compound & space group & system & method & remark & result \\
\hline
S2 W1 & - & neutral sulfur vacancy (VS) in a sheet, 36-atom cell & PBE & - & height difference Δz between the highest and lowest atoms 3.264 angstrom; average nearest-neighbor outward relaxation at the defect site -0.021 angstrom; greatest distance moved by any host atom 0.094 angstrom \\
O1 Sn1 & - & arsenic-on-oxygen substitution (AsO) in a sheet, 25% As & LDA & - & height difference Δz between the highest and lowest atoms 3.267 angstrom; mean distance between the dopant and its 3 nearest neighbours 2.758 angstrom; change in the in-plane area per atom 16.18 % \\
Al1 Sb1 & - & neutral aluminum-on-antimony antisite defect (AlSb) in a sheet, 36-atom cell & PBEsol & - & height difference Δz between the highest and lowest atoms 6.436 angstrom; average nearest-neighbor outward relaxation at the defect site -0.136 angstrom; greatest distance moved by any host atom 0.255 angstrom \\
Hf1 S1 Se1 & - & bismuth-on-hafnium substitution (BiHf) in a sheet, 25% Bi & PBE & - & height difference Δz between the highest and lowest atoms 3.101 angstrom; mean distance between the dopant and its 6 nearest neighbours 2.799 angstrom; change in the in-plane area per atom 5.055 % \\
MoReS4 & - & neutral S vacancy (next to 2 Mo and 1 Re) in a sheet, 36-atom cell & PBEsol & - & height difference Δz between the highest and lowest atoms 3.316 angstrom; average nearest-neighbor outward relaxation at the defect site 0.096 angstrom; greatest distance moved by any host atom 0.278 angstrom \\
InGaSe2 & - & neutral Se vacancy (next to 1 Ga and 2 In) in a sheet, 48-atom cell & r2SCAN & - & height difference Δz between the highest and lowest atoms 3.775 angstrom; average nearest-neighbor outward relaxation at the defect site -0.104 angstrom; greatest distance moved by any host atom 0.520 angstrom \\
S2 Sn1 & - & neutral tin vacancy (VSn) in a sheet, 36-atom cell & PBEsol & - & height difference Δz between the highest and lowest atoms 3.980 angstrom; average nearest-neighbor outward relaxation at the defect site -0.300 angstrom; greatest distance moved by any host atom 0.784 angstrom \\
Bi2 Ge1 Te4 & - & neutral bismuth-on-germanium antisite defect (BiGe) in a sheet, under +1% of biaxial strain in its plane, 28-atom cell & PBEsol & - & height difference Δz between the highest and lowest atoms 11.17 angstrom; average nearest-neighbor outward relaxation at the defect site 0.252 angstrom; greatest distance moved by any host atom 0.252 angstrom \\
S1 Sb4 Se2 Te3 & - & neutral selenium vacancy (VSe) (3-fold site) in a sheet, 20-atom cell & PBEsol & - & height difference Δz between the highest and lowest atoms 7.234 angstrom; average nearest-neighbor outward relaxation at the defect site -0.034 angstrom; greatest distance moved by any host atom 0.120 angstrom \\
MoSSe & - & P substituting for S in a sheet, 25% P & PBE & - & height difference Δz between the highest and lowest atoms 3.363 angstrom; mean distance between the dopant and its 3 nearest neighbours 2.424 angstrom; change in the in-plane area per atom 1.121 % \\
TaSe2 & - & Cl substituting for Se in a sheet, 12.5% Cl & PBEsol & - & height difference Δz between the highest and lowest atoms 3.403 angstrom; mean distance between the dopant and its 3 nearest neighbours 2.567 angstrom; change in the in-plane area per atom -1.394 % \\
As2Sb2Se3Te3 & - & neutral Sb vacancy (next to 3 Se and 2 Te) in a sheet, 30-atom cell & PBE & - & height difference Δz between the highest and lowest atoms 4.250 angstrom; average nearest-neighbor outward relaxation at the defect site -0.048 angstrom; greatest distance moved by any host atom 0.604 angstrom \\
Sc2 Se1 Te2 & - & germanium-on-scandium substitution (GeSc) (3-fold site) in a sheet, 12.5% Ge & PBEsol & - & height difference Δz between the highest and lowest atoms 6.750 angstrom; mean distance between the dopant and its 3 nearest neighbours 2.553 angstrom; change in the in-plane area per atom -1.470 % \\
SiP & - & neutral Si-on-P antisite (site 1 of 3) in a sheet, 36-atom cell & r2SCAN & - & height difference Δz between the highest and lowest atoms 4.704 angstrom; average nearest-neighbor outward relaxation at the defect site 0.085 angstrom; greatest distance moved by any host atom 0.129 angstrom \\
S1 Se1 W1 & - & neutral selenium vacancy (VSe) in a sheet, 36-atom cell & r2SCAN & - & height difference Δz between the highest and lowest atoms 3.393 angstrom; average nearest-neighbor outward relaxation at the defect site -0.044 angstrom; greatest distance moved by any host atom 0.145 angstrom \\
Te2 W1 & - & neutral tellurium-on-tungsten antisite defect (TeW) in a sheet, 36-atom cell & PBEsol & - & height difference Δz between the highest and lowest atoms 4.389 angstrom; average nearest-neighbor outward relaxation at the defect site 0.254 angstrom; greatest distance moved by any host atom 0.549 angstrom \\
Bi1 Ge1 Sb1 Te4 & - & neutral bismuth-on-tellurium antisite defect (BiTe) (next to 3 Bi) in a sheet, 28-atom cell & PBEsol & - & height difference Δz between the highest and lowest atoms 11.24 angstrom; average nearest-neighbor outward relaxation at the defect site -0.103 angstrom; greatest distance moved by any host atom 0.114 angstrom \\
Bi1 Sb1 Se2 Te1 & - & iodine-on-tellurium substitution (ITe) in a sheet, 14.3% I & PBEsol & - & height difference Δz between the highest and lowest atoms 7.222 angstrom; mean distance between the dopant and its 6 nearest neighbours 3.315 angstrom; change in the in-plane area per atom 1.306 % \\
Au1 Pd1 & - & (11-20) film, about 8 Å thick, with Cu for the outermost Au & PBEsol & doubtful & height difference Δz between the highest and lowest atoms 6.588 angstrom; distance from a substituted site to the nearest host atom in the film 2.543 angstrom \\
Mo1 Se1 Te1 & - & bromine-on-tellurium substitution (BrTe) (site 1 of 2) in a sheet, 8.33% Br & r2SCAN & - & height difference Δz between the highest and lowest atoms 3.917 angstrom; mean distance between the dopant and its 3 nearest neighbours 2.583 angstrom; change in the in-plane area per atom -0.206 % \\
1T'-MoTe2 & - & sheet, 2 layers & PBE+D3(BJ) & doubtful & height difference Δz between the highest and lowest atoms 10.88 angstrom; mean interlayer distance 6.754 angstrom \\
Hf1 Se4 Zr1 & - & neutral hafnium vacancy (VHf) in a sheet, 24-atom cell & r2SCAN & - & height difference Δz between the highest and lowest atoms 3.690 angstrom; average nearest-neighbor outward relaxation at the defect site -0.126 angstrom; greatest distance moved by any host atom 0.774 angstrom \\
Mo2 S3 Se1 & - & phosphorus-on-sulfur substitution (PS) (site 2 of 3) in a sheet, 16.7% P & r2SCAN & - & height difference Δz between the highest and lowest atoms 3.245 angstrom; mean distance between the dopant and its 3 nearest neighbours 2.392 angstrom; change in the in-plane area per atom 2.137 % \\
MgH4ZnO4 & - & neutral O vacancy (2-fold site) in a sheet, 20-atom cell & PBE & - & height difference Δz between the highest and lowest atoms 4.077 angstrom; average nearest-neighbor outward relaxation at the defect site -0.980 angstrom; greatest distance moved by any host atom 1.020 angstrom \\
BiSbSeTe2 & - & neutral Se vacancy (next to 1 Bi and 2 Sb) in a sheet, 20-atom cell & PBE & - & height difference Δz between the highest and lowest atoms 7.341 angstrom; average nearest-neighbor outward relaxation at the defect site 0.004 angstrom; greatest distance moved by any host atom 0.112 angstrom \\
MnSnH3 & Cmcm & sheet, 1 layer & PBE+D3(BJ) & - & height difference Δz between the highest and lowest atoms 5.591 angstrom; unit cell dimension a 2.953 angstrom; lattice parameter b 4.343 angstrom \\
I1 In2 Sb1 & - & selenium-on-iodine substitution (SeI) in a sheet, 11.1% Se & r2SCAN & - & height difference Δz between the highest and lowest atoms 5.722 angstrom; mean distance between the dopant and its 3 nearest neighbours 2.721 angstrom; change in the in-plane area per atom -3.204 % \\
C3 Pb1 Si3 Sn1 & - & neutral carbon vacancy (VC) (site 1 of 3) in a sheet, 32-atom cell & PBEsol & - & height difference Δz between the highest and lowest atoms 10.75 angstrom; average nearest-neighbor outward relaxation at the defect site 0.112 angstrom; greatest distance moved by any host atom 0.207 angstrom \\
Nb1 S2 Se2 Sn1 & P2/m, No. 10 & sheet, 1 layer & PBE+D3(BJ) & - & height difference Δz between the highest and lowest atoms 3.230 angstrom; unit cell dimension a 3.588 angstrom; lattice parameter b 6.513 angstrom \\
InTe & - & Pb substituting for In in a sheet, 12.5% Pb & PBEsol & - & height difference Δz between the highest and lowest atoms 5.703 angstrom; mean distance between the dopant and its 4 nearest neighbours 2.981 angstrom; change in the in-plane area per atom 1.377 % \\
Bi1 S1 Sb1 Te2 & - & neutral sulfur vacancy (VS) (next to 2 Bi and 4 Sb) in a sheet, 20-atom cell & PBEsol & - & height difference Δz between the highest and lowest atoms 6.830 angstrom; average nearest-neighbor outward relaxation at the defect site -0.099 angstrom; greatest distance moved by any host atom 0.170 angstrom \\
Bi2 Sb2 Se1 Te5 & - & neutral bismuth vacancy (VBi) (next to 1 Se and 5 Te) in a sheet, 20-atom cell & PBEsol & - & height difference Δz between the highest and lowest atoms 7.449 angstrom; average nearest-neighbor outward relaxation at the defect site 0.001 angstrom; greatest distance moved by any host atom 1.881 angstrom \\